First-principles data

gas-phase dissociation 4-MeOC6H4NH2 → C7H8NO (SMILES COc1ccc([NH])cc1) + H, parent molecule: 4-methoxyaniline by CCSD(T)//ωB97X-D3(BJ) (remark: not checked against measurements) => BDE(0 K) 3.74 eV
clean (0001) surface of β-Si3N4, C atom (in C6H14NSi; bonded to 2 H and C, and to Si of the surface; C-C 1.58 Å, C-surface Si 1.88 Å) of reacted SiH3(NiPr2) (split into C6H14NSi (on N and Si), H (on Si) and 2 × H (on N)), areal coverage of 0.67 per square nanometer by PBEsol ΔSCF on r2SCAN+rVV10 geometries (remark: not checked against measurements; the surface is metastable, as it has a lower form; other products may be lower) => chemical shift ΔEb of the carbon 1s binding energy relative to carbon bonded to 3 hydrogen atoms and to carbon in SiH3(NiPr2) vapour -0.53 eV